DFT results

| crystal | symmetry | method | remark | mean Fermi velocity [10⁵ m/s] |
|---|---|---|---|---|
| Mg-La-Ga compound MgLaGa2 | P4/mmm | LDA | doubtful | 5.324 |